Simulation summary

## F diffusion along the Σ5 (001) twist grain boundary in fcc Ir
DFT-PBEsol results
remark: the same calculation in r2SCAN missed its lab check
activation energy for migration of the F–vacancy pair on Ir sites along [310]: 1.77 eV
activation energy for migration of the F–vacancy pair on Ir sites along [-130]: 1.78 eV
Em of interstitial F along [310]: 1.43 eV
Em of interstitial F along [-130]: 1.74 eV